Computed values

amorphous InGaZnO4 quenched at 270 K/ps, Zn atom (bonded to 3 O; 3.43 Å from the defect) at interstitial H (charge -1; as H on metal; nearest metals In at 1.7 Å, Zn at 3.0 Å, Ga at 3.2 Å, Zn at 3.4 Å and Zn at 3.5 Å) by r2SCAN (remark: not checked against measurements; a learned potential made the glass; usually not the lowest form at this charge; without the cell's charged background, about 0.2 eV higher per unit of positive charge; with the core hole its sign may differ) → initial-state contribution to the Zn 1s binding energy shift from the average over Zn atoms in the defect-free film 0.26 eV, initial-state Zn 1s core-level shift (CLS) from the same atom's binding energy in the pristine structure 0.06 eV
α-quartz SiO2 (space group P3_221, no. 154), Sb_Si, charge 0, spin 1/2, about C1 symmetry, nucleus: O with 1 Si at 1.62 Å and 1 Sb at 1.90 Å, 1.9 Å from the atom with the most spin by HSE06 → ¹⁷O A-tensor eigenvalue of smallest magnitude -29.8 MHz, intermediate-magnitude principal value of the ¹⁷O hyperfine tensor -30.0 MHz, ¹⁷O A-tensor eigenvalue of largest magnitude -52.5 MHz, core-polarization contribution to the ¹⁷O isotropic hyperfine coupling constant 5.01 MHz